Computed values

| Crystal | Symmetry | Functional | Result |
|---|---|---|---|
| Li3FeO4 | P2/c | HSE06 | sizes of the largest moments within atomic spheres (Fe) 2.57 μB |
| HfCo4In | No. 216 | r2SCAN | density 10.6 g/cm³ |
| Y5NiGa2 | Pbam | r2SCAN | width of hyperbolic range 0.00 eV; mean interband ε2 from 800 to 2500 nm 35 |
| CaZnSi | No. 194 | r2SCAN | electrons per atom (filled shells, Zn 3d) 9.9; band centre from the Fermi level (filled shells, Zn 3d) -7.56 eV; electrons per atom (filled shells, Si 3p) 4.2; band centre from the Fermi level (filled shells, Si 3p) -2.16 eV |
| LaAu4Al8Si | No. 139 | r2SCAN | volume 18.7 Å³/atom |
| Ag2CdSnS4 | Pm | r²SCAN+rVV10 | mean Bader charge (Ag) 0.43 e; mean Bader charge (Cd) 0.92 e; mean Bader charge (Sn) 1.55 e; mean Bader charge (S) -0.83 e |
| 6H-perovskite Ba3NiRu2O9 | - | r²SCAN+U | bulk modulus 122 GPa |
| shandite-type Rh3Sn2S2 | - | r2SCAN | net moment 0.08 μB/atom |
| ordered CsK0.5Na0.5Te | No. 72 | r²SCAN+rVV10 | quadrupole coupling size (K) 1.52 MHz; highest NQR line (K) 0.761 MHz; field gradient Vzz (Na) 0.165 ×10²¹ V/m²; field gradient's asymmetry (Na) 0.87; quadrupole coupling size (Na) 0.415 MHz; highest NQR line (Na) 0.232 MHz |
| Ce2OsN3 | No. 71 | r2SCAN | electrons per atom (filled shells, N 2p) 3.9; band centre from the Fermi level (filled shells, N 2p) -4.13 eV |
| Li2CaNiH8 | No. 164 | HSE06 | computed band gap 0.74 eV |
| KFeCl3 | Pnma | r²SCAN+U | electron mass (along b) 16 m_e |
| Rb2NpS4 | No. 139 | r²SCAN+rVV10 shifted to the HSE06 gap | computed onset above band gap 0.24 eV; onset of direct absorption at 10 per μm 1.31 eV; direct absorption at 589 nm 19 per μm; efficiency of an ideal solar cell 0.5 μm thick by direct absorption 25.8 % |
| Y2NbPt3Si4 | P-4m2 | r2SCAN | mean Bader charge (Y) 1.79 e; mean Bader charge (Nb) 0.93 e; mean Bader charge (Pt) -2.11 e; mean Bader charge (Si) 0.46 e |
| Tl4Dy3YS8 | No. 166 | r²SCAN+rVV10 shifted to the HSE06 gap | refractive index at 589 nm (across c) 2.72; refractive index at 589 nm (along c) 2.82 |
| Ba2Mg4InSn3 | P-4m2 | r2SCAN | resistivity times mean free path along worst axis 257 ×10⁻¹⁶ Ω m² |
| Y2Ni4IrGe3 | P-4m2 | r2SCAN | field gradient Vzz (Y) -2.01 ×10²¹ V/m²; field gradient's asymmetry (Y) 0.15 |
| Sc4AgAuGa2 | R-3m | r2SCAN | interband ε2 (0.5 eV) 60; interband ε2 (0.75 eV) 19; interband ε2 (1 eV) 18; interband ε2 (1.25 eV) 17; interband ε2 (1.5 eV) 15; interband ε2 (2 eV) 14 |
| InI2Br | No. 2 | r²SCAN+rVV10 | energy above hull 3 meV/atom; cohesive energy 2.50 eV/atom; density 5.08 g/cm³; formation energy with spin-orbit coupling -0.735 eV/atom |
| BiIrF8 | No. 11 | r²SCAN+rVV10 | distance to the next valence band of its spin 0.43 eV |
| Zr3SiO | Cmcm | r2SCAN | states at the Fermi level 0.32 per eV per atom |
| CH4MoN2O4 | P2/c | r²SCAN+rVV10 | computed least direct gap 3.34 eV |
| La2PdPt | No. 166 | r2SCAN | energy of formation -1.02 eV/atom |
| YIr2Al5 | No. 71 | r2SCAN | resistivity times mean free path along worst axis 16.6 ×10⁻¹⁶ Ω m² |